Within DFT-PBEsol, AlSn [P6$_3$/mmc, #194] is found to have a density of electronic states g(E) within roughly 0.2 eV on either side of the Fermi level of 0.456 states/eV per atom and a Fermi velocity averaged over the Fermi surface of 10.77 10⁵ m/s.
Within DFT-PBE, CoPd$_2$PtSi$_4$ [Pm, #6] is found to have a density of electronic states g(E) within roughly 0.2 eV on either side of the Fermi level of 0.277 states/eV per atom.
Within DFT-PBEsol, W3Ta [P2/m] (on the lattice of W3Mo) is found to have a density of electronic states g(E) within roughly 0.2 eV on either side of the Fermi level of 0.338 states/eV per atom and a Fermi velocity averaged over the Fermi surface of 8.131 10⁵ m/s.
Within DFT-r2SCAN, Ti2CSi [Pmc21] (remark: doubtful) is found to have a density of electronic states g(E) within roughly 0.2 eV on either side of the Fermi level of 0.225 states/eV per atom.
Ti2VCN2 [P-3m1] was studied in DFT-PBEsol (remark: doubtful), where its density of electronic states g(E) within roughly 0.2 eV on either side of the Fermi level equals 0.468 states/eV per atom.
Within DFT-PBE, CN$_3$Nb$_4$ [P$\bar{3}$m1, #164] ((11$\bar{2}$0) biaxial strain, ε = -0.8%) is found to have a density of electronic states g(E) within roughly 0.2 eV on either side of the Fermi level of 0.306 states/eV per atom, a strain-induced change in total energy of 2.825 meV/atom and an average in-plane stress (tensile positive) of -5.236 GPa.
Within DFT-PBEsol, Ba$_2$O$_6$RuSn [Fm$\bar{3}$m, #225] is found to have a density of electronic states g(E) within roughly 0.2 eV on either side of the Fermi level of 0.449 states/eV per atom, a spin polarization ratio near the Fermi energy of -89.98 %, a G$_H$ of 91.58 GPa, a Young's modulus E in the Hill approximation of 229.9 GPa, an elastic stiffness coefficient c$_{11}$ of 299.0 GPa and an elastic stiffness coefficient c$_{12}$ of 85.07 GPa.
Within PBE+rVV10L, Ge$_7$Si [Cm, #8] is found to have a density of electronic states g(E) within roughly 0.2 eV on either side of the Fermi level of 0.027 states/eV per atom.
C$_3$NbSiTa$_3$ [Immm, #71] was studied in LAK, where its density of electronic states g(E) within roughly 0.2 eV on either side of the Fermi level equals 0.399 states/eV per atom.
Within DFT-PBEsol, CoFe [Cmmm] (+1% uniaxial strain along [001], other dimensions held) (remark: doubtful) is found to have a density of electronic states g(E) within roughly 0.2 eV on either side of the Fermi level of 0.909 states/eV per atom, a Fermi velocity averaged over the Fermi surface of 3.458 10⁵ m/s, a highest spin magnetic moment among all atomic sites of 2.530 Bohr magnetons and a strain-induced change in total energy of 1.142 meV/atom. Measurements on unstrained Fe0.5Co0.5 (alloy) find an ordered moment of 2.9 μB (for Fe, neutron diffraction).
Within DFT-PBEsol, LuNbMo4 [F-43m] is found to have a density of electronic states g(E) within roughly 0.2 eV on either side of the Fermi level of 0.516 states/eV per atom.
Cl$_2$GeSb$_2$Si [Pmm2, #25] was studied in DFT (LDA), where its density of electronic states g(E) within roughly 0.2 eV on either side of the Fermi level equals 0.380 states/eV per atom.
rock-salt TiN [Fm-3m] was studied in WC, where its density of electronic states g(E) within roughly 0.2 eV on either side of the Fermi level equals 0.406 states/eV per atom and its Fermi velocity averaged over the Fermi surface equals 7.258 10⁵ m/s.
Al2AsN [P4/mmm] (-4.5% uniaxial strain along [100]) was studied in DFT (LDA), where its density of electronic states g(E) within roughly 0.2 eV on either side of the Fermi level equals 0.140 states/eV per atom, its strain-induced change in total energy equals 18.18 meV/atom and its uniaxial stress σ (positive in tension) equals -11.01 GPa.
Within DFT (LDA), Se$_4$SnV [P$\bar{3}$m1, #164] (uniaxial strain ∥ [11$\bar{2}$0]: +0.75%) is found to have a density of electronic states g(E) within roughly 0.2 eV on either side of the Fermi level of 0.460 states/eV per atom, a spin polarization ratio near the Fermi energy of 68.38 % and a highest spin magnetic moment among all atomic sites of 1.559 Bohr magnetons.
Sn2Si3 [R-3m] (on the lattice of Ge2Si3) was studied in DFT-PBEsol, where its density of electronic states g(E) within roughly 0.2 eV on either side of the Fermi level equals 0.148 states/eV per atom.
C$_2$Ge$_3$Sn$_5$ [I$\bar{4}$m2, #119] was studied in DFT-PBE, where its density of electronic states g(E) within roughly 0.2 eV on either side of the Fermi level equals 0.128 states/eV per atom.
GeSiTiZr [Pmm2, #25] was studied in DFT-r2SCAN, where its density of electronic states g(E) within roughly 0.2 eV on either side of the Fermi level equals 0.369 states/eV per atom.
AuNi$_2$Pb [Fm$\bar{3}$m, #225] (at the lattice parameters of Ni$_2$AuSn) was studied in BLYP, where its density of electronic states g(E) within roughly 0.2 eV on either side of the Fermi level equals 0.727 states/eV per atom, its Fermi velocity averaged over the Fermi surface equals 5.005 10⁵ m/s and its highest spin magnetic moment among all atomic sites equals 0.000 Bohr magnetons.
CN$_4$TaV$_4$ [P3m1, #156] was studied in revPBE, where its density of electronic states g(E) within roughly 0.2 eV on either side of the Fermi level equals 0.426 states/eV per atom.
ZnCdO2 [P4/mmm] was studied in DFT (LDA) (remark: doubtful), where its density of electronic states g(E) within roughly 0.2 eV on either side of the Fermi level equals 0.049 states/eV per atom.
C$_3$GeSi$_4$ [P$\bar{4}$3m, #215] was studied in LAK (remark: doubtful), where its density of electronic states g(E) within roughly 0.2 eV on either side of the Fermi level equals 0.083 states/eV per atom.
Co$_3$Mn$_3$Sn$_2$ [Amm2, #38] ((001) biaxial strain, ε = -2%) was studied in DFT-r2SCAN, where its density of electronic states g(E) within roughly 0.2 eV on either side of the Fermi level equals 0.539 states/eV per atom, its spin polarization ratio near the Fermi energy equals -32.09 % and its highest spin magnetic moment among all atomic sites equals 3.601 Bohr magnetons.
Co$_3$MoPt$_3$Ti [P$\bar{4}$m2, #115] (at the lattice parameters of TiMoRu$_3$Co$_3$) was studied in DFT-PBE, where its density of electronic states g(E) within roughly 0.2 eV on either side of the Fermi level equals 0.767 states/eV per atom, its spin polarization ratio near the Fermi energy equals -8.82 % and its highest spin magnetic moment among all atomic sites equals 0.623 Bohr magnetons.
Within DFT-PBEsol, InGaNSb [Pmm2] is found to have a density of electronic states g(E) within roughly 0.2 eV on either side of the Fermi level of 0.292 states/eV per atom and a Fermi velocity averaged over the Fermi surface of 7.412 10⁵ m/s.
NbTi [R$\bar{3}$m, #166] was studied in DFT-r2SCAN, where its density of electronic states g(E) within roughly 0.2 eV on either side of the Fermi level equals 1.476 states/eV per atom and its Fermi velocity averaged over the Fermi surface equals 4.158 10⁵ m/s.
Within rVV10, NiSi2 [Fm-3m] is found to have a density of electronic states g(E) within roughly 0.2 eV on either side of the Fermi level of 0.308 states/eV per atom and a Fermi velocity averaged over the Fermi surface of 7.099 10⁵ m/s.
Within DFT-PBE, N$_5$Ti$_2$VZr$_2$ [R$\bar{3}$m, #166] (ε$_{biax}$ = +1.6% in the (0001) plane, all other strains zero) is found to have a density of electronic states g(E) within roughly 0.2 eV on either side of the Fermi level of 0.526 states/eV per atom, a strain-induced change in total energy of 10.30 meV/atom and an average in-plane stress (tensile positive) of 8.940 GPa.
Si$_4$TaTi$_3$ [Pmmm, #47] (uniaxial strain ∥ [001]: -3%) was studied in DFT-PBE, where its density of electronic states g(E) within roughly 0.2 eV on either side of the Fermi level equals 0.601 states/eV per atom.
CHf$_4$N$_3$ [Pm$\bar{3}$m, #221] ((001) biaxial strain, ε = -0.5%) was studied in DFT-PBEsol, where its density of electronic states g(E) within roughly 0.2 eV on either side of the Fermi level equals 0.267 states/eV per atom, its strain-induced change in total energy equals 1.435 meV/atom and its average in-plane stress (tensile positive) equals -3.541 GPa.
AlInNSb [P3m1, #156] (uniaxial strain ∥ [0001]: -2%) was studied in DFT (LDA), where its density of electronic states g(E) within roughly 0.2 eV on either side of the Fermi level equals 0.207 states/eV per atom and its uniaxial stress σ (positive in tension) equals -2.587 GPa.
Within DFT-PBEsol, Y2VN2O2 [P-6m2] (at 2.5 GPa) is found to have a density of electronic states g(E) within roughly 0.2 eV on either side of the Fermi level of 0.445 states/eV per atom, a spin polarization ratio near the Fermi energy of 82.83 % and a highest spin magnetic moment among all atomic sites of 0.536 Bohr magnetons.